{"formula": "U2Ru2Sn", "sg": "P4/mbm", "case": "(100) surface, 3.7 Å film", "xc": "HSE06", "electron work function [eV]": 3.06}
{"formula": "CGaHfTa(10-10) slab", "sg": "P-3m1", "case": "13.7 Å slab", "xc": "r2SCAN", "electron work function [eV]": 4.04}
{"formula": "WMo2O6", "sg": "P42/mnm", "case": "(001) surface, 8.1 Å film", "xc": "r2SCAN+rVV10", "electron work function [eV]": 3.29}
{"formula": "Sn4Sr3Zn2", "case": "film, in (110) orientation,, thickness t ≈ 9 Å (ordered-cell indices)", "xc": "HSE06", "electron work function [eV]": 3.28}
{"formula": "VCuAl", "case": "(001) film, about 8 Å thick", "xc": "optB86b-vdW", "electron work function [eV]": 4.66}
{"formula": "Mg4ScZn5", "sg": "P4/mmm", "case": "(110) surface, 9.2 Å film", "xc": "AM05", "remark": "doubtful: the cells may differ in a second way, such as a distortion that only some of them made, so their differences needn't come from the stated change", "electron work function [eV]": 3.14}
{"formula": "CaSnZn(1 1 0) slab", "sg": "F-43m", "case": "11.7 Å slab", "xc": "TM", "electron work function [eV]": 3.59}
{"formula": "Co2Y2Zn(1 0 0) slab", "sg": "Immm", "case": "6.1 Å slab", "xc": "PBEsol", "electron work function [eV]": 3.62}